compound & method & remark & result \\
\hline
Mn on W's site beside an adatom of H in free-standing monolayer 2H-WSe2 & r²SCAN+rVV10 & the same atoms are lower as another defect; a lower bound, as the guest's own compounds aren't counted; not checked against measurements & formation energy when neutral (W-rich, with Mn from α-Mn and H from H2 gas) 1.89 eV; formation energy when neutral (Se-rich, with Mn from α-Mn and H from H2 gas) 0.27 eV \\
freestanding 2H-phase WS$_{2}$ monolayer with one W atom replaced by Nb under 4% in-plane biaxial tension & HSE06 & not checked against measurements & neutral formation energy from bcc Nb and bcc W -1.22 eV \\
S-substitutional O in freestanding ML 2H-MoS$_{2}$ & rev-vdW-DF2 & a lower bound, as the guest's own compounds aren't counted; not checked against measurements & neutral defect formation energy (Mo-rich, O from O$_{2}$ gas) -2.70 eV; neutral defect formation energy (S-rich, O from O$_{2}$ gas) -1.36 eV \\